1. InAlO$_3$ (space group R$\bar{3}$c): HSE06@PBE computed band gap 3.70 eV
2. In$_3$Al$_3$PAs$_5$ (space group P3m1), under biaxial strain of -3% in the (0001) plane: PET-OMAD-S (machine-learned potential) E$_{strained}$ − E$_{unstrained}$ 18.76 meV per atom, mean in-plane stress (negative in compression) -4.157 GPa
3. hcp Ir, under biaxial strain of +1% in the (0001) plane: PBEsol lowest optical phonon frequency at Γ (imaginary shown as negative) 126.6 1/cm
4. AlB$_3$P$_4$ (space group P$\bar{4}$3m), +3% uniaxial deformation along [111]: PW91 electron band mass 0.37 m_e
5. HfSi5N8 (space group R-3m): GFN1-xTB (tight binding) lowest optical phonon frequency at Γ (imaginary shown as negative) 136.6 1/cm
6. ordered MnSe$_{0.75}$Te$_{0.25}$, 2D form: PBEsol (remark: doubtful) electron work function 4.18 eV
7. ordered HfSn$_{0.5}$Si$_{0.5}$O$_4$ (space group I$\bar{4}$m2): PBEsol electron band mass 0.54 m_e
8. V$_2$SnPbH$_2$ (space group Pmm2): PET-OMat-S (machine-learned potential) (remark: without LO-TO splitting) top zone-centre optical mode 1141 1/cm